AsBiLu2 in R-3m | DFT (r2SCAN) | cell volume per atom 26.1 Å3/atom
Al5PAs2Sb2 in R3m | DFT (PBEsol) | cell volume per atom 24.7 Å3/atom
Hg4Pb2S3Se3 in P1 | DFT (r2SCAN) | cell volume per atom 29.5 Å3/atom
In4P3Sb in Amm2 | GFN1-xTB (tight binding) | cell volume per atom 28.2 Å3/atom
HfSiW in Fmmm | hybrid DFT (HSE06) | cell volume per atom 16.0 Å3/atom
KI2 in C2/m | hybrid DFT (HSE06) | cell volume per atom 54.1 Å3/atom
Nb3Pt2V3 in Pmm2 | hybrid DFT (HSE06) | cell volume per atom 15.4 Å3/atom
MgSe in Cm | DFT (PBEsol) | cell volume per atom 26.2 Å3/atom